First-principles data

CoSi2 (cobalt disilicide) (I4/mcm)
functional: DFT (r2SCAN)
electronic density of states near the Fermi level (within about 0.4 eV): 0.337 states/eV per atom

Cs2MoI3Br3 (P-3m1), (2+2) SL
functional: DFT (r2SCAN)
electronic density of states near the Fermi level (within about 0.4 eV): 0.483 states/eV per atom
spin polarization around the Fermi energy: 76.34 %
max. atomic spin moment ms: 1.895 μ_B

MoNi (Pmma)
functional: DFT (r2SCAN)
electronic density of states near the Fermi level (within about 0.4 eV): 0.816 states/eV per atom

Ta4ReWMn2 (Pmm2)
functional: r2SCAN+rVV10
electronic density of states near the Fermi level (within about 0.4 eV): 0.443 states/eV per atom

Zn2SeS (P4/mmm), (1+1) SL
functional: DFT-PBEsol
electronic density of states near the Fermi level (within about 0.4 eV): 0.299 states/eV per atom

HfZrGe2Se8 (I-4)
functional: vdW-DF-C09
electronic density of states near the Fermi level (within about 0.4 eV): 0.296 states/eV per atom

BaAg2As2 (I4/mmm)
functional: hybrid DFT (HSE06)
electronic density of states near the Fermi level (within about 0.4 eV): 0.256 states/eV per atom

Er2SbSe (R-3m)
functional: DFT-PBEsol
remark: doubtful
electronic density of states near the Fermi level (within about 0.4 eV): 2.913 states/eV per atom

MgCoNiIn (F-43m)
functional: OFR2
electronic density of states near the Fermi level (within about 0.4 eV): 0.599 states/eV per atom
spin polarization around the Fermi energy: -13.11 %
max. atomic spin moment ms: 0.944 μ_B

SrPtSi2Ge (I4mm)
functional: DFT-PBEsol
electronic density of states near the Fermi level (within about 0.4 eV): 0.289 states/eV per atom
modulus of rigidity (Hill average): 49.93 GPa
VRH-averaged elastic modulus E: 128.5 GPa
stiffness matrix element C11: 158.2 GPa
stiffness matrix element C12: 66.37 GPa
stiffness matrix element C13: 71.20 GPa

1T-manganese diselenide
functional: DFT (LDA)
electronic density of states near the Fermi level (within about 0.4 eV): 0.623 states/eV per atom
spin polarization around the Fermi energy: -26.47 %
max. atomic spin moment ms: 2.323 μ_B
experiment: MnSe2 (cubic, Pa-3): ordered moment 5 μB (for Mn, 4.2 K)

ScCu2 (Imma)
functional: DFT-PBEsol
electronic density of states near the Fermi level (within about 0.4 eV): 0.671 states/eV per atom

TaMoN (P4/nmm)
functional: MS2
electronic density of states near the Fermi level (within about 0.4 eV): 0.274 states/eV per atom

Ni4BC (P-6m2), (1+1) SL
functional: HSEsol
electronic density of states near the Fermi level (within about 0.4 eV): 0.328 states/eV per atom

Ta8CuAuGa2 (P422), (1+1) SL
functional: v2-sregTM
electronic density of states near the Fermi level (within about 0.4 eV): 0.657 states/eV per atom

Y3TiO (Pm-3m)
functional: DFT (LDA)
electronic density of states near the Fermi level (within about 0.4 eV): 1.248 states/eV per atom

HfMn4Zn (F-43m)
functional: DFT-PBEsol
electronic density of states near the Fermi level (within about 0.4 eV): 1.231 states/eV per atom
modulus of rigidity (Hill average): 82.26 GPa
VRH-averaged elastic modulus E: 219.7 GPa
stiffness matrix element C11: 321.5 GPa
stiffness matrix element C12: 172.7 GPa
stiffness matrix element C44: 87.95 GPa

zircon-type yttrium chromate(V)
functional: DFT-PBEsol
electronic density of states near the Fermi level (within about 0.4 eV): 0.419 states/eV per atom
spin polarization around the Fermi energy: 92.87 %
max. atomic spin moment ms: 0.894 μ_B

Fe2CoGa4 (I4/mmm)
functional: DFT (r2SCAN)
remark: doubtful: the average over energy may be far from the value at the Fermi level itself, and can even change the other way
electronic density of states near the Fermi level (within about 0.4 eV): 0.543 states/eV per atom

Hf2Zr2C2SeS (P-6m2), 3 + 3 superlattice
functional: DFT (r2SCAN)
electronic density of states near the Fermi level (within about 0.4 eV): 0.213 states/eV per atom

Zn2VS4 (I-4)
functional: optB88-vdW
electronic density of states near the Fermi level (within about 0.4 eV): 0.311 states/eV per atom
spin polarization around the Fermi energy: 95.96 %
max. atomic spin moment ms: 1.076 μ_B

HfNb2 (Cmcm)
functional: DFT (r2SCAN)
electronic density of states near the Fermi level (within about 0.4 eV): 1.277 states/eV per atom

TaNbCo6 (P4/mmm), (1+1) SL
functional: MS2
electronic density of states near the Fermi level (within about 0.4 eV): 0.625 states/eV per atom

Ni5CuSb2 (R-3m)
functional: r2SCAN-L
electronic density of states near the Fermi level (within about 0.4 eV): 0.605 states/eV per atom

Pd2AlCu (P4/mmm), (1+1) SL
functional: LDA (VWN)
electronic density of states near the Fermi level (within about 0.4 eV): 0.210 states/eV per atom

TaTiSi4 (F222), 1 + 1 superlattice
functional: optB86b-vdW
electronic density of states near the Fermi level (within about 0.4 eV): 0.288 states/eV per atom

Y2Si3Ge3 (C2/m), (2+2) SL
functional: TASK
electronic density of states near the Fermi level (within about 0.4 eV): 0.283 states/eV per atom

W2RuAg (P4/mmm)
functional: hybrid DFT (HSE06)
electronic density of states near the Fermi level (within about 0.4 eV): 0.425 states/eV per atom

Sc2SbS (R-3m)
functional: rMS-RPBEl
electronic density of states near the Fermi level (within about 0.4 eV): 0.431 states/eV per atom

VWB4 (Pmma), (2+2) SL
functional: DFT-PBEsol
electronic density of states near the Fermi level (within about 0.4 eV): 0.449 states/eV per atom
modulus of rigidity (Hill average): 191.3 GPa
VRH-averaged elastic modulus E: 478.5 GPa
Poisson's ratio (Hill): 0.251
polycrystalline longitudinal sound velocity: 7.833 km s⁻¹
transverse acoustic velocity vT in polycrystalline form: 4.518 km s⁻¹

Fe2CoNi4W (P4/mmm), (1+1) SL
functional: GAM
electronic density of states near the Fermi level (within about 0.4 eV): 1.040 states/eV per atom
spin polarization around the Fermi energy: -42.50 %
max. atomic spin moment ms: 2.979 μ_B

Sr2Ca2NiCo3 (Pm), (2+2) SL
functional: DFT-PBEsol
electronic density of states near the Fermi level (within about 0.4 eV): 1.049 states/eV per atom
spin polarization around the Fermi energy: -41.92 %
max. atomic spin moment ms: 0.941 μ_B